Calculated properties

compound  symmetry  method  result
C$_2$H$_6$N$_8$O$_3$  No. 2  r²SCAN+rVV10  average QTAIM charge of C 1.66 e; average QTAIM charge of H 0.49 e; average QTAIM charge of O -0.52 e; average QTAIM charge of N -0.59 e
PbTe$_3$  No. 139  r²SCAN+rVV10  average QTAIM charge of Pb 0.65 e; average QTAIM charge of Te -0.22 e